Simulation summary

We ran r2SCAN meta-GGA on the Ni-F complex formed by replacing two Cu atoms with one Ni and one F in Cu (space group #225) (108-atom host supercell) and found that its Ni-F distance (in the most stable configuration found) is 3.99 Å.